[VASP (PBEsol)] GaSb with an AlSb content of 35% and magnesium doping of 10^18.5 cm⁻³, for a growth temperature of 520 °C and an anion share of 0.5: log10 of the hole concentration in cm⁻³ = 18.53, dopant chemical potential relative to saturation = -0.176 eV
[HSE06+D3] orthorhombic InOCl (No. 59): calculated Eg (direct) = 4.38 eV, calculated density = 4.85 g cm⁻³, decomposition energy (negative if stable) = -1 meV atom⁻¹; vs experiment: density = 4.64 g/cm³
[GGA-PBE] TiN on 2.1 nm HfO2 and 0.5 nm SiO2, oxygen plane with 3 N, contact plane with 4 Hf, second plane with 2 vacant: interface separation work (W_sep) = 5.91 J/m^2
[r²SCAN] SrCeN2 (R-3m): calculated density = 6.19 g cm⁻³, decomposition energy (negative if stable) = -115 meV atom⁻¹, energy of cohesion = 5.24 eV atom⁻¹
[r²SCAN] tetragonal AlSbO4 (No. 109): net magnetic moment μ = 0.0 Bohr magnetons per atom
[r²SCAN] cubic Sc-Zr-Al compound ScZrAl6 (No. 225): E_form = -0.5 eV atom⁻¹
[GGA-PBE] cubic Th-Sn compound Th3Sn (No. 223): calculated density = 10.76 g cm⁻³, decomposition energy (negative if stable) = 204 meV atom⁻¹, energy of cohesion = 5.64 eV atom⁻¹, density of states at the Fermi energy = 2.27 per eV per atom
[r²SCAN] MgPt2Au (P2/m): E_form = -0.5 eV atom⁻¹
[VASP (PBEsol with hybrid band edges)] BAs containing 10^19.3 Be atoms/cm³, grown at 900 °C and anion richness 1 (0 = anion-poor, 1 = anion-rich): log10 of the hole concentration in cm⁻³ = 19.30, acceptor ionization energy EA = 0.0474 eV, dopant chemical potential relative to saturation = 0.0375 eV
[GGA-PBE] BaBe2Ge2 (I4/mmm), (103) surface: surface formation energy = 0.5 J/m^2
[r²SCAN] orthorhombic Ba-Pd-Au compound Ba2PdAu (No. 59): E_form = -0.7 eV atom⁻¹
[our DFT code (LDA, charged gate)] F|Ge2|Br at −1% strain with 5×10¹² electrons per cm²: energy-gap Stark shift = -7 meV, capacitance-equivalent thickness (CET) = 2.38 nm